Computed values

| Formula | Space group | Case | Method | Remark | Result |
|---|---|---|---|---|---|
| tetragonal CuNb5 | No. 123 | (1 1 0)-oriented surface, film thickness 9.3 Å | GAM | - | computed band-gap energy 0.0 eV |
| rhombohedral FeLa2LiO6 | No. 148 | F_O center, on 1 of 24 sublattice sites | r²SCAN | not the ground state | M_tot per cell 11 Bohr magnetons; largest local spin magnetic moment μ_spin 2.402 Bohr magnetons |
| orthorhombic AlAu3Y4 | No. 25 | Zn_Au center (site 1 of 3), on 1 of 12 sublattice sites | GGA-PBEsol | - | near-Fermi-level density of states (DOS, window half-width ≈ 0.4 eV) 0.859 states/eV per atom |
| monoclinic Pb5SnSe8 | No. 12 | - | rVV10 | - | mass density 6.892 g/cm3; average nearest-neighbor distance ⟨dNN⟩ 2.881 angstrom; cell length a 26.03 angstrom; lattice constant b 4.494 angstrom; lattice parameter c 7.593 angstrom; β (conventional cell) 104.2 degrees |
| tetragonal Pd2SrSi2 | No. 139 | (1 0 0)-oriented surface, film thickness 10.7 Å | BLYP | - | computed band-gap energy 0.0 eV |
| hexagonal AlNiPdHf | No. 186 | (11-20)-oriented surface, film thickness 10.4 Å | r²SCAN | - | average nearest-neighbor distance ⟨dNN⟩ 2.507 angstrom; vertical distance between the film's topmost and bottommost nuclei 8.387 angstrom; min. internuclear distance 2.369 angstrom |
| tetragonal NbNaK2O4 | No. 82 | Sr_K center (site 2 of 2), on 1 of 10 sublattice sites | HSE | - | computed largest eigenvalue gap in the neighborhood of the Fermi level 5.076 eV; computed energy separation between the highest filled and lowest empty states 0.000 eV |
| orthorhombic Al2GaRu3 | No. 65 | (0 1 0)-oriented surface, film thickness 19.0 Å | GGA-PBEsol | - | computed band-gap energy 0.0 eV |
| tetragonal InAg2Sr2 | No. 127 | (1 0 1)-oriented surface, film thickness 9.4 Å | DFT-LDA | - | E_vac − EF 2.1 eV |
| cubic NbAg3S4 | No. 215 | - | HSE | - | computed largest eigenvalue gap in the neighborhood of the Fermi level 2.607 eV; computed energy separation between the highest filled and lowest empty states 2.607 eV |
| tetragonal RuCaBN | No. 129 | (1 0 0)-oriented surface, film thickness 7.1 Å | HSE | - | near-Fermi-level density of states (DOS, window half-width ≈ 0.2 eV) 0.321 states/eV per atom |
| SrMg4Ag2 | P42/mnm | (001) surface, 11.4 Å film | PET-MAD-S 1.6 (machine-learned potential) | - | E_surf 0.8 J m⁻² |
| rhombohedral ordered Sn0.4Ge0.6Se0.2Te0.8 | No. 160 | (11-20)-oriented surface, film thickness 4.3 Å | r²SCAN | - | E_surf 0.2 J m⁻² |
| monoclinic ordered PbGe4Se1.5S0.5Te3 | No. 8 | - | PET-OMAD-S (machine-learned potential) | - | ω_max(Γ) of the simulation cell 230.3 cm^-1; ΔE_mix vs. Cm PbGe4S2Te3 and Cm PbGe4Se2Te3 1.361 meV per atom |
| Ba2SrFeO6 | I4/m | - | r²SCAN | doubtful | mean atomic volume 15 Å^3/atom |
| tetragonal NiSrGe3 | No. 107 | (1 0 0)-oriented surface, film thickness 8.7 Å | r²SCAN | doubtful | near-Fermi-level density of states (DOS, window half-width ≈ 0.2 eV) 0.409 states/eV per atom |
| Sr3CaS4 | P4/mmm | - | MACE-MPA-0 (machine-learned potential) | without LO-TO splitting | ω_max(Γ) 265 cm^-1 |
| monoclinic NiCu2SiO5 | No. 12 | neutral Ni_i center, 36 atoms per supercell | r2SCAN+rVV10 | - | largest local spin magnetic moment μ_spin 1.692 Bohr magnetons |
| rhombohedral AlV2C | No. 160 | (11-20)-oriented surface, film thickness 5.8 Å | HSE | doubtful: it includes the strain energy of another functional's geometry | E_surf 2.9 J m⁻² |
| trigonal Al3Cu2Rh | No. 164 | - | GGA-PBEsol | - | c33 309.8 GPa; c44 53.50 GPa; νH 0.320; polycrystalline P-wave velocity 6.082 km s⁻¹; polycrystalline transverse sound velocity 3.131 km s⁻¹; Debye temperature ΘD from the average sound velocity 444.1 K |
| orthorhombic Cu2SiS3 | No. 36 | (1 0 0)-oriented surface, film thickness 16.2 Å | HSE | - | average nearest-neighbor distance ⟨dNN⟩ 2.167 angstrom; vertical distance between the film's topmost and bottommost nuclei 14.65 angstrom; min. internuclear distance 2.075 angstrom |
| triclinic In3Hg2Li3SeS7 | No. 1 | - | HSE | - | Debye temperature ΘD from the average sound velocity 226.4 K |
| monoclinic W2Ca2N5 | No. 12 | - | PET-MAD-S 1.6 (machine-learned potential) | - | Hill-averaged shear modulus GH 51.43 GPa; VRH Young's modulus 136.2 GPa; νH 0.324; polycrystalline P-wave velocity 5.520 km s⁻¹; polycrystalline transverse sound velocity 2.815 km s⁻¹; Debye temperature ΘD from the average sound velocity 383.2 K |
| orthorhombic Ti2ScN2 | No. 71 | (0 1 0)-oriented surface, film thickness 6.2 Å | HSE | doubtful: it includes the strain energy of another functional's geometry | E_surf 1.8 J m⁻² |
| monoclinic UCs2O2Cl4 | No. 12 | neutral V_U center, 36 atoms per supercell | AM05 | - | computed largest eigenvalue gap in the neighborhood of the Fermi level 0.844 eV; computed energy separation between the highest filled and lowest empty states 0.617 eV |
| Mg6Sn5Bi | Immm | (001) surface, 21.7 Å film | N12 | - | near-Fermi-level density of states (DOS, window half-width ≈ 0.2 eV) 0.482 states/eV per atom |
| triclinic TlSbS2 | - | As_S center (site 4 of 4), on 1 of 16 sublattice sites | PET-OMat-S (machine-learned potential) | - | substitutional energy 1.4 eV |
| hexagonal Zr8Ti | No. 191 | - | r2SCAN+rVV10 | - | heat of formation 0.0 eV per atom |
| rhombohedral CuV3Ti2 | No. 166 | - | r²SCAN | - | mean atomic volume 14 Å^3/atom |
| rhombohedral Sn3Ge4SeTe6 | No. 160 | P_Se center, on 1 of 4 sublattice sites | MACE-MPA-0 (machine-learned potential) | - | substitutional energy 1.1 eV |
| InCuAu | - | slab model of the (001) surface, roughly 14 angstroms thick, using the ordered phase's crystallographic axes, outermost indium atoms replaced by palladium | HISS | - | computed band-gap energy 0.0 eV |
| monoclinic WP4 | No. 15 | (0 0 1)-oriented surface, film thickness 10.9 Å | r2SCAN+SOC | - | near-Fermi-level density of states (DOS, window half-width ≈ 0.2 eV) 0.324 states/eV per atom |